DFT results

A (100) film of nickel germanide (thickness ~8 Å, Al replacing the outermost Ge atoms) was studied in PBE+SOC (remark: doubtful), where its electronic DOS in a window of about ±0.2 eV centered on the Fermi energy equals 0.542 states/eV per atom. Within WC, C54 TiSi2 in Fddd is found to have an electronic DOS in a window of about ±0.2 eV centered on the Fermi energy of 0.368 states/eV per atom. Within optB88-vdW, a sheet of 3R-NbS2 in R3m (1 layer) is found to have an electronic DOS in a window of about ±0.2 eV centered on the Fermi energy of 0.897 states/eV per atom. The (100) surface of hafnium tungsten telluride (HfWTe8) in P422, #89 (13.2 Å thick) was studied in RPBE, where its electronic DOS in a window of about ±0.2 eV centered on the Fermi energy equals 0.585 states/eV per atom.